Simulation summary

wurtzite AlN (P6<sub>3</sub>mc), Ni<sub>Al</sub>, charge 0, spin 3/2, about C3v symmetry, nucleus: Al with 4 N at 1.89 to 1.90 Å, 3.07 Å from the atom with the most spin, mean of 3 alike / r2SCAN on HSE06 geometries (remark: the isotropic part lacks core polarization) / a<sub>iso</sub>(²⁷Al): 0.26 MHz / b(²⁷Al) = (A<sub>∥</sub> − A<sub>iso</sub>)/2: 0.62 MHz
θ-Al2O3 (C2/m), Mg on Al's site next to a vacancy of Al, charge -1, spin 3/2, on the Al site with 4 O at a mean 1.77 Å and the Al site with 6 O at a mean 1.93 Å, about Cs symmetry, nucleus: Al with 6 O at 1.82 to 1.95 Å, 4.78 Å from the atom with the most spin, mean of 2 alike / HSE06 hybrid DFT (remark: the ground state is unsure; the isotropic part lacks core polarization) / a<sub>iso</sub>(²⁷Al): -12.2 MHz / b(²⁷Al) = (A<sub>∥</sub> − A<sub>iso</sub>)/2: 0.50 MHz
cubic Y<sub>2</sub>O<sub>3</sub>, Al<sub>Y</sub>–Ca<sub>Y</sub> complex, charge 0, spin 1/2, on the Y site with 6 O at a mean 2.28 Å and the Y site with 6 O at a mean 2.28 Å, about C1 symmetry, nucleus: Al with 4 O at 1.83 to 1.88 Å, part of the defect, 2.86 Å from the atom with the most spin / HSE06 hybrid DFT (remark: a lower, rearranged state exists; the isotropic part lacks core polarization) / a<sub>iso</sub>(²⁷Al): -6.45 MHz / b(²⁷Al) = (A<sub>∥</sub> − A<sub>iso</sub>)/2: 0.37 MHz
o-HfO<sub>2</sub> (Pca2<sub>1</sub>), Al<sub>Hf</sub>–F<sub>O</sub> complex, charge -1, spin 1/2, on the O site with 3 Hf at a mean 2.10 Å, about C1 symmetry, nucleus: Al with 5 O at 1.89 to 2.00 Å and 1 F at 1.94 Å, part of the defect, 3.94 Å from the atom with the most spin / PBEsol on HSE06 geometries (remark: this charge is never the stable one; the electron may be partly the host's own; the isotropic part lacks core polarization) / a<sub>iso</sub>(²⁷Al): 0.04 MHz / b(²⁷Al) = (A<sub>∥</sub> − A<sub>iso</sub>)/2: -0.37 MHz
zircon-type ZrSiO<sub>4</sub>, Al<sub>Si</sub>–Y<sub>Zr</sub> complex, charge -1, spin 1/2, about Cs symmetry, nucleus: Al with 4 O at 1.70 to 1.80 Å, part of the defect, 1.8 Å from the atom with the most spin / HSE06 hybrid DFT (remark: the isotropic part lacks core polarization) / a<sub>iso</sub>(²⁷Al): -23.1 MHz / b(²⁷Al) = (A<sub>∥</sub> − A<sub>iso</sub>)/2: 1.48 MHz
HfZrO4 (Pc), Al on Zr's site next to W on Hf's site, polar orthorhombic phase, Hf and Zr in alternate (001) planes, charge +2, spin 1/2, about C1 symmetry, nucleus: Al with 6 O at 1.92 to 1.99 Å, part of the defect, 1.93 Å from the atom with the most spin / PBEsol on HSE06 geometries (remark: the isotropic part lacks core polarization) / a<sub>iso</sub>(²⁷Al): -23.0 MHz / b(²⁷Al) = (A<sub>∥</sub> − A<sub>iso</sub>)/2: 0.76 MHz
bixbyite In<sub>2</sub>O<sub>3</sub>, Al<sub>In</sub>–Zn<sub>In</sub> complex, charge 0, spin 1/2, on the In site with 6 O at a mean 2.18 Å and the In site with 6 O at a mean 2.19 Å, about C1 symmetry, nucleus: Al with 6 O at 1.91 to 2.02 Å, part of the defect, 1.99 Å from the atom with the most spin / r2SCAN on HSE06 geometries (remark: a lower, rearranged state exists; the isotropic part lacks core polarization) / a<sub>iso</sub>(²⁷Al): -18.8 MHz / b(²⁷Al) = (A<sub>∥</sub> − A<sub>iso</sub>)/2: 0.67 MHz
h-BN (P6<sub>3</sub>/mmc), Al<sub>B</sub>–B<sub>N</sub> complex, at the measured lattice, charge +3, spin 1/2, about Cs symmetry, nucleus: Al with 3 N at 1.98 to 1.99 Å and 1 B at 2.13 Å, part of the defect, 2.13 Å from the atom with the most spin / PBEsol on HSE06 geometries (remark: the isotropic part lacks core polarization) / a<sub>iso</sub>(²⁷Al): 205 MHz / b(²⁷Al) = (A<sub>∥</sub> − A<sub>iso</sub>)/2: 6.13 MHz